DFT results

Within r²SCAN+U, KCoB4O6F3 [P21/c] is found to have a ΔE_hull of 0.0 meV per atom and a crystal density of 3.23 g/cm3. Within DFT-r2SCAN, CaYPdAu [Amm2] is found to have a real part of the relative permittivity at 633 nm of -1.9 and a dielectric loss factor ε″ at 633 nm wavelength of 12. Na3K2CsCl6 [C2/m, No. 12] was studied in r²SCAN+rVV10, where its electron DOS effective mass equals 0.43 m_0, its effective density of states at the conduction band edge at room temperature equals 7.1e+18 cm^-3, its E_CB2 − E_CB1 equals 0.72 eV, its hole eff. mass equals 2.2 m_0, its m*_DOS,h equals 5.8 m_0 and its effective valence band density of states (300 K) equals 3.5e+20 cm^-3. PuTlLi2O6 [R3, No. 146] was studied in DFT-HSE06, where its calculated minimum direct energy gap equals 2.42 eV. Within DFT-r2SCAN, CaAu2In2 [P21/m] is found to have a bare conduction-electron plasma energy E_p of 4.28 eV, a smallest eigenvalue of the unscreened plasma frequency tensor of 3.28 eV, a lowest plasmon energy of 10.55 eV, a Q_LSP (−ε′/ε″) at 633 nm of 0.47, a solar absorptance α_s (opaque) of 35 % and a visible light transmittance of a 10 nm film of 21 %. RuAlSrO6 [P312, No. 149] was studied in DFT-r2SCAN, where its m_n* parallel to the (001) plane equals 2.7 m_0 and its c-axis electron effective mass equals 16 m_0. Within DFT-r2SCAN, PtZr3P [Cmcm, No. 63] is found to have a free-carrier plasma frequency of 2.95 eV, a √⟨v_F²⟩ of 3.84 ×10⁵ m/s, a ρλ of 23.3 ×10⁻¹⁶ Ω m², a minimum unscreened plasma frequency of 2.09 eV, a plasma frequency along the direction where it is highest of 3.80 eV and a product of bulk resistivity and mean free path (ρ_0λ) along the optimal axis of 15.7 ×10⁻¹⁶ Ω m². Pd5NbAs [P4/mmm, No. 123] was studied in DFT-r2SCAN, where its ε″ (interband, 0.5 eV) equals 60, its ε″ (interband, 0.75 eV) equals 38, its ε″ (interband, 1 eV) equals 29, its ε″ (interband, 1.25 eV) equals 27, its ε″ (interband, 1.5 eV) equals 38 and its ε″ (interband, 2 eV) equals 30. Tl3AlBr6 [Cmc21] was studied in r²SCAN+rVV10, where its principal component of the electric field gradient at the aluminum site equals 0.66 ×10²¹ V/m², its electric field gradient asymmetry η at the aluminum nucleus equals 0.67, its Al quadrupolar coupling constant C_Q (absolute value) equals 2.32 MHz and its highest ν_NQR(Al) equals 0.649 MHz. Within r²SCAN+rVV10, C8H9BrO2 [Pnma, No. 62] is found to have an electron effective mass m_e* along the a direction of 2.8 m_0 and a c-axis electron effective mass of 2.9 m_0. CaNi2Sn [R-3m] was studied in DFT-r2SCAN, where its bulk modulus K equals 71 GPa. Within r²SCAN+rVV10, CsFeZrSe3 [P21/m] is found to have a formation energy from the elements of -1.28 eV per atom.